DFT results

Task: estimate the harmonic transition-state theory on r2SCAN+rVV10//rev-vdW-DF2 result for the conversion of adsorbed W(CH3)6 and adsorbed hydrogen into adsorbed W(CH3)5 and adsorbed CH4 on W(110) (remark: the same calculation in rev-vdW-DF2 missed its lab check on barriers; the path may rise further; a lower path, on which other bonds change too, may exist; only an estimate, as no saddle converged; further bonds break past the saddle).
Answer: log10 of the forward rate constant in s⁻¹ at 200 °C, per site at unit coverages 9.2, log10 of the forward rate constant in s⁻¹ at 300 °C, per site at unit coverages 9.7, log10 of the forward rate constant in s⁻¹ at 400 °C, per site at unit coverages 10.2 and log10 of the reverse rate constant in s⁻¹ at 300 °C, per site at unit coverages -22.3

Task: estimate the harmonic transition-state theory on optB88-vdW//rev-vdW-DF2 result for the reaction (CH3)2NNH2* → N(CH3)2* + NH2* on Mo(110) precovered with 2.3 acac per nm² (1.75 nm² cell, acac: acetylacetonate) (remark: the same calculation in rev-vdW-DF2 missed its lab check on clean surfaces' barriers; the layer has a lower arrangement that the search missed; may be too fast, as any rise to the separated fragments isn't counted).
Answer: decadic logarithm of the forward rate coefficient in s⁻¹ at 200 °C 9.8, decadic logarithm of the forward rate coefficient in s⁻¹ at 300 °C 10.5 and decadic logarithm of the forward rate coefficient in s⁻¹ at 400 °C 10.9

Task: estimate the harmonic transition-state theory on optB88-vdW//rev-vdW-DF2 result for the reaction cyclo[C(CH3)(O)CHCCHCH]* + O* → cyclo[C(CH3)(O)CHCCCH]* + OH* on Rh(100) (remark: the same calculation in rev-vdW-DF2 missed its lab check on barriers).
Answer: log10 of the forward rate constant in s⁻¹ at 200 °C, per site at unit coverages 0.8, log10 of the forward rate constant in s⁻¹ at 300 °C, per site at unit coverages 2.9, log10 of the forward rate constant in s⁻¹ at 400 °C, per site at unit coverages 4.4 and log10 of the reverse rate constant in s⁻¹ at 300 °C, per site at unit coverages 3.9

Q: What does harmonic transition-state theory on r2SCAN+rVV10//rev-vdW-DF2 give for the reaction Rh(cyclo[CCHCHCHCH])(CO)2* → Rh(CO)2* + cyclo[CCHCHCHCH]* on Si-terminated MnP-type RhSi(011) (axes b < a < c) (remark: the same calculation in rev-vdW-DF2 missed its lab check on barriers; an adsorbate's ring lies on the surface, and has nearly left its metal)?
A: The decadic logarithm of the forward rate coefficient in s⁻¹ at 200 °C is 7.2, the decadic logarithm of the forward rate coefficient in s⁻¹ at 300 °C is 8.3 and the decadic logarithm of the forward rate coefficient in s⁻¹ at 400 °C is 9.0.

Task: estimate the harmonic transition-state theory on optB88-vdW//rev-vdW-DF2 result for the reaction Al(dmap)* → Al* + dmap* on Al-terminated θ-CuAl2(001) precovered with 2.7 dmap per nm² (1.83 nm² cell, dmap: 1-dimethylamino-2-propoxide) (remark: the same calculation in rev-vdW-DF2 missed its lab check on clean surfaces' barriers; the surface itself rearranges; the layer rearranges into a higher form than its reference, and a lower one may exist; the search may have missed a lower arrangement of the layer; only an estimate, as no saddle converged; may be too fast, as any rise to the separated fragments isn't counted).
Answer: decadic logarithm of the forward rate coefficient in s⁻¹ at 200 °C 0.7, decadic logarithm of the forward rate coefficient in s⁻¹ at 300 °C 2.3 and decadic logarithm of the forward rate coefficient in s⁻¹ at 400 °C 3.4

Task: estimate the harmonic transition-state theory on optB88-vdW//rev-vdW-DF2 result for the reaction Co(tmeda)Cl2* → Co(CH3N(CH3)CH2CHN(CH3)CH3)Cl2* + H* on Si-terminated CoSi2(111) precovered with 8.1 Cl per nm² (1.49 nm² cell, tmeda: tetramethylethylenediamine) (remark: the same calculation in rev-vdW-DF2 missed its lab check on clean surfaces' barriers; the surface itself rearranges; the barrier may be far too high, as the path may not begin at the reactant's lowest pose; may be too fast, as any rise to the separated fragments isn't counted).
Answer: decadic logarithm of the forward rate coefficient in s⁻¹ at 200 °C -10.6, decadic logarithm of the forward rate coefficient in s⁻¹ at 300 °C -6.5 and decadic logarithm of the forward rate coefficient in s⁻¹ at 400 °C -3.6

Task: estimate the harmonic transition-state theory on rev-vdW-DF2 result for AlH(CH3)2* → AlH(CH3)* + CH3* on the (111) face of Al3Sc, Al/Sc-terminated, with 5.2 I nm⁻² preadsorbed (periodic surface cell of 1.16 square nanometres) (remark: this method missed its lab check on clean surfaces' barriers; an adsorbed state may be short-lived; only an estimate, as no saddle converged).
Answer: decadic logarithm of the forward rate coefficient in s⁻¹ at 200 °C 2.8, decadic logarithm of the forward rate coefficient in s⁻¹ at 300 °C 4.3 and decadic logarithm of the forward rate coefficient in s⁻¹ at 400 °C 5.4

Task: estimate the harmonic transition-state theory on RPBE//rev-vdW-DF2 result for the reaction NiCp(NO)* + H* → Ni(NO)* + CpH* on Al/Ni-terminated NiAl(110) precovered with 10.7 H per nm² (periodic surface cell of 0.94 square nanometres) (remark: the layer rearranges into a higher form than its reference, and a lower one may exist; the path's real top is probably higher; the barrier may be too low, as DFT didn't follow the whole path; a lower path may have been missed; only an estimate, as no saddle converged; may be too fast, as any rise to the separated fragments isn't counted).
Answer: log10 of the forward rate constant in s⁻¹ at 200 °C, per site at unit coverages -1.5, log10 of the forward rate constant in s⁻¹ at 300 °C, per site at unit coverages 1.5 and log10 of the forward rate constant in s⁻¹ at 400 °C, per site at unit coverages 3.5

Task: estimate the harmonic transition-state theory on RPBE//rev-vdW-DF2 result for the reaction Al(N(CH3)2)3* → Al(N(CH3)2)2* + N(CH3)2* on Al-terminated RuAl(100) precovered with 1.9 Me-amd per nm² (1.61 nm² cell, Me-amd: N,N'-dimethylacetamidinate) (remark: may be too fast, as any rise to the separated fragments isn't counted; the reactant is unbound in this method, so this means little).
Answer: decadic logarithm of the forward rate coefficient in s⁻¹ at 200 °C 5.5, decadic logarithm of the forward rate coefficient in s⁻¹ at 300 °C 6.8 and decadic logarithm of the forward rate coefficient in s⁻¹ at 400 °C 7.8

Task: estimate the harmonic transition-state theory on r2SCAN+rVV10//rev-vdW-DF2 result for the conversion of adsorbed Ir(CH2CHCH2)2 and adsorbed oxygen into adsorbed Ir(CH2CHCH2)(CH2CCH2) and adsorbed OH on Ir(111) (remark: the same calculation in rev-vdW-DF2 missed its lab check on barriers).
Answer: log10 of the forward rate constant in s⁻¹ at 200 °C, per site at unit coverages 1.0, log10 of the forward rate constant in s⁻¹ at 300 °C, per site at unit coverages 3.1, log10 of the forward rate constant in s⁻¹ at 400 °C, per site at unit coverages 4.5 and log10 of the reverse rate constant in s⁻¹ at 300 °C, per site at unit coverages 2.4

Task: estimate the harmonic transition-state theory on r2SCAN+rVV10//rev-vdW-DF2 result for the reaction N2O* → NO* + N* on Ru(0001) precovered with 1.3 DMBD per nm² (1.59 nm² cell, dmbd: 2,3-dimethylbutadiene) (remark: the same calculation in rev-vdW-DF2 missed its lab check on clean surfaces' barriers).
Answer: decadic logarithm of the forward rate coefficient in s⁻¹ at 200 °C 13.0, decadic logarithm of the forward rate coefficient in s⁻¹ at 300 °C 13.0, decadic logarithm of the forward rate coefficient in s⁻¹ at 400 °C 13.0, log10 of the reverse rate constant in s⁻¹ at 300 °C, per site at unit coverages -7.5 and decadic logarithm of the reactive sticking coefficient at 300 °C in the absence of blocking by the layer 0.0

Task: estimate the harmonic transition-state theory on r2SCAN+rVV10//rev-vdW-DF2 result for the reaction HCN* → CN* + H* on Al-terminated Ni2Al3(10-11) (remark: the same calculation in rev-vdW-DF2 missed its lab check on barriers).
Answer: decadic logarithm of the forward rate coefficient in s⁻¹ at 200 °C -0.4, decadic logarithm of the forward rate coefficient in s⁻¹ at 300 °C 2.0, decadic logarithm of the forward rate coefficient in s⁻¹ at 400 °C 3.8, log10 of the reverse rate constant in s⁻¹ at 300 °C, per site at unit coverages 5.4 and log10 of the fraction of gas-phase collisions with the surface that lead to reaction at 300 °C 0.0